{"compound": "Bi3Te2S", "space_group": "P-3m1", "system": "Br substituting for S, 1 in 6", "method": "r2SCAN+rVV10", "energy of substitution [eV]": -0.21}
{"compound": "Cd4HgS2Se3", "space_group": "P1", "system": "neutral Hg interstitial, 30-atom cell, from the pure elements", "method": "DFT-HSE06", "formation energy E_f [eV]": 2.32}
{"compound": "wurtzite-stannite Cu2HgGeS4", "space_group": "Pmn21", "system": "In substituting for Hg, 1 in 4", "method": "DFT-r2SCAN", "lattice parameter a [Å]": 7.846, "cell length b [Å]": 6.509, "cell parameter along the c axis [Å]": 6.291, "average nearest-neighbor distance at the 4-coordinate dopant site [Å]": 2.575, "atomic volume change ΔΩ/Ω0 [%]": 0.903}
{"compound": "Sn3InLa3", "space_group": "P-1, no. 2", "system": "neutral vacant lanthanum site (Va(La)) (8-fold site), supercell of 28 atoms", "method": "DFT-r2SCAN", "mean density of states in a window of roughly ±0.4 eV centred on EF [states/eV per atom]": 0.607}
{"compound": "HfP2S6", "space_group": "Fdd2, no. 43", "system": "tin-for-phosphorus substitution (Sn(P)), 1-in-8 replacement", "method": "DFT-HSE06", "computed maximum gap around the Fermi energy [eV]": 2.849, "computed occupied-unoccupied gap [eV]": 0.000}
{"compound": "GaMg3(111) slab", "space_group": "Pm-3m, no. 221", "system": "d_slab = 5.0 Å", "method": "r2SCAN+SOC", "remark": "doubtful", "mean density of states in a window of roughly ±0.2 eV centred on EF [states/eV per atom]": 0.378}
{"compound": "SrAs2Se2S2", "space_group": "P1, no. 1", "method": "TM", "excess enthalpy over a mechanical mixture of P1 SrAs2S4 and P1 SrAs2Se4 [meV per atom]": -2.056}
{"compound": "Al4InN5", "space_group": "I-4, no. 82", "method": "r2SCAN+SOC", "remark": "doubtful", "reciprocal of the direction-averaged inverse hole effective mass [m₀]": 0.650}
{"compound": "Zn5Co6Hf", "system": "(010) thin film, thickness ≈ 12 Å, indexed as {110} in the underlying cubic cell, In substituted for the outermost Zn", "method": "HISS", "mean density of states in a window of roughly ±0.2 eV centred on EF [states/eV per atom]": 0.257}
{"compound": "SnCdPbTe3(100) slab", "space_group": "Imm2, no. 44", "system": "d_slab = 8.8 Å", "method": "DFT-r2SCAN", "ionisation energy [eV]": 4.64}
{"compound": "BaKSb(110) slab", "space_group": "F-43m, no. 216", "system": "d_slab = 17.3 Å", "method": "PET-MAD-S 1.6 (machine-learned potential)", "specific surface energy [J m-2]": 0.40}
{"compound": "GaPtMg2Sr(100) slab", "space_group": "I4mm, no. 107", "system": "d_slab = 8.7 Å", "method": "DFT-r2SCAN", "electron work function [eV]": 3.39}
{"compound": "Cs2GeF2Cl4(100) slab", "space_group": "I4/mmm, no. 139", "system": "d_slab = 14.0 Å", "method": "DFT-r2SCAN", "electron affinity χ [eV]": 3.40}
{"compound": "In3Ga4AlN8", "space_group": "R3m", "system": "Hg substituting for In (site 2 of 3), 1 in 9", "method": "DFT-PBEsol", "energy of substitution [eV]": 2.88}
{"compound": "Sc4Ge2N", "space_group": "I4/mmm", "method": "DFT-PBEsol", "mean density of states in a window of roughly ±0.4 eV centred on EF [states/eV per atom]": 0.638}
{"compound": "In2Ni9La(100) slab", "space_group": "P4/mbm, no. 127", "system": "d_slab = 8.2 Å", "method": "optPBE-vdW", "remark": "doubtful: it includes the strain energy of another functional's geometry", "specific surface energy [J m-2]": 1.68}
{"compound": "Sn4Ni3(10-11) slab", "space_group": "R-3m, no. 166", "system": "d_slab = 10.5 Å", "method": "DFT-r2SCAN", "specific surface energy [J m-2]": 1.01}
{"compound": "Ba8Sr6Ir", "space_group": "R-3", "method": "mBEEF", "computed bandgap energy [eV]": 0.00}
{"compound": "GaInB4As6", "space_group": "Cm, no. 8", "method": "PET-OMat-S (machine-learned potential)", "compression modulus [GPa]": 92}
{"compound": "Ru2Ti3Hf", "space_group": "Amm2, no. 38", "method": "MS0", "remark": "doubtful: it includes the strain energy of another functional's geometry", "ΔHf [eV per atom]": -0.55}
{"compound": "kutnahorite (MnCaC2O6)", "system": "silver-for-calcium substitution (Ag(Ca)), 1-in-4 replacement", "method": "WC", "total magnetic moment per cell [μB]": 19, "largest local magnetic moment (spin contribution) [μB]": 4.495}
{"compound": "chalcopyrite GaLiTe2", "method": "DFT-PBEsol", "total (electronic + ionic) dielectric constant": 10.0}
{"compound": "MoV2Nb(110) slab", "space_group": "P4/mmm, no. 123", "system": "d_slab = 8.7 Å", "method": "DFT-r2SCAN", "specific surface energy [J m-2]": 2.51}
{"compound": "Ti3HfSe8", "space_group": "P-3m1, no. 164", "method": "HSE06+D3(BJ)", "remark": "doubtful", "computed bandgap energy [eV]": 0.22}